First-principles data

Formula	Case	Method	Remark	Result
amorphous HfO2 with 6.7 OH per nm², then modified (OH replaced by F: 0.8 per nm²)	recoil ejection of F from the surface, F recoil perpendicular to and away from the surface, outermost site, 1 F–Hf surface bond, cell area 1.19 nm², 0 K	r²SCAN molecular dynamics	not checked against measurements; the fragment may still share charge with the slab where its flight was stopped; a learned potential made the glass	estimated outward kinetic energy of the ejected F atom after a recoil of 8.367 eV 0.18 eV
initially bare W(110), then modified (added F: 3.5 per nm²)	recoil ejection of F from the surface, kick along the outward normal to the F atom, which has 2 F-W bonds to the surface and is outermost, 0.85 nm² cell at 0 K	r²SCAN molecular dynamics	not checked against measurements	estimated outward kinetic energy of the ejected F atom after a recoil of 5.498 eV 0.18 eV; estimated outward kinetic energy of the ejected F atom after a recoil of 7.66 eV 2.35 eV
initially bare Si(100), with buckled dimers (p(2×2)), then modified (added HF: 5.1 per nm²)	recoil ejection of F from the surface, kick along the outward normal to the F atom, which has 1 F-Si bond to the surface and is outermost, 1.18 nm² cell at 0 K	r²SCAN molecular dynamics	not checked against measurements	estimated outward kinetic energy of the ejected F atom after a recoil of 7.753 eV 0.15 eV; estimated outward kinetic energy of the ejected F atom after a recoil of 9.009 eV 1.79 eV
α-quartz SiO2(0001) with 9.7 F per nm²	recoil ejection of F from the surface, kick along the outward normal to the F atom, which has 1 F-Si bond to the surface and is outermost, 1.44 nm² cell at 0 K	r²SCAN molecular dynamics	not checked against measurements	estimated outward kinetic energy of the ejected F atom after a recoil of 8.681 eV 0.21 eV; estimated outward kinetic energy of the ejected F atom after a recoil of 10.11 eV 2.03 eV
initially bare TiN(100), then modified (N replaced by 3 F: 2.8 per nm²)	recoil ejection of F from the surface, momentum imparted along the outward normal to the topmost atom, F, held to the surface by 2 F-Ti bonds, 0.71 nm² surface cell at 0 K	r²SCAN molecular dynamics	not checked against measurements; the fragment may still share charge with the slab where its flight was stopped	estimated outward kinetic energy of the ejected F atom after a recoil of 9.757 eV 0.66 eV
fluorinated α-Al2O3(1-102), with 8.2 terminal F and 8.2 bridging F per nm²	recoil ejection of F from the surface, momentum imparted along the outward normal to F lying 0.01 Å below the uppermost atom and held to the surface by 1 F-Al bond, 1.22 nm² surface cell at 0 K	r²SCAN molecular dynamics	not checked against measurements	estimated outward kinetic energy of the ejected F atom after a recoil of 8.636 eV 0.60 eV; estimated outward kinetic energy of the ejected F atom after a recoil of 10.1 eV 2.45 eV